Q: What does HSE06 give for CsCuTeS3 [P2_13]?
A: The theoretical band gap is 2.76 eV.
When CsCuTeS3 (cubic) is measured, the band gap is 2.15 eV.